At the HSE06-D3(BJ) on r2SCAN+rVV10 geometries level, a bilayer van der Waals heterostructure of CdCl<sub>2</sub> on GaSe with parallel AbbA CaB stacking (sites lettered from the bottom, anions in capitals, strained to a common lattice) (remark: not checked against measurements; sensitive to the layer spacing, which this method didn't relax) shows an energy relative to AbbA BcA stacking of -2.28 meV per unit cell. At the HSE06-D3(BJ) on r2SCAN+rVV10 geometries level, a bilayer of SnSSe (Se-Sn-S from the bottom) on GaSe in AbbA CaB stacking (sites lettered from the bottom, anions in capitals, strained to a common lattice) (remark: not checked against measurements; sensitive to the layer spacing, which this method didn't relax) shows an energy relative to AbbA BcA stacking of 2.99 meV per unit cell.